With r2SCAN on HSE06 geometries, we obtain for a vacancy–B defect pair (VAl–BAl) in AlN (charge -2, spin 1/2, about C1 symmetry, nucleus: Al with 4 N at 1.88 to 1.90 Å, 4.65 Å from the atom with the most spin) a ²⁷Al quadrupolar coupling constant of 2.12 MHz and a ∫(ρ↑ − ρ↓) dV over the atom's Voronoi cell of 0.003 electrons.

With PBEsol on HSE06 geometries, we obtain for Fe on Al's site in α-Al2O3 (R-3c) (charge +2, spin 3/2, about C3 symmetry, nucleus: Al with 6 O at 1.85 to 1.95 Å, 3.3 Å from the atom with the most spin, mean of 3 alike) a ²⁷Al quadrupolar coupling constant of 3.39 MHz and a ∫(ρ↑ − ρ↓) dV over the atom's Voronoi cell of 0.003 electrons.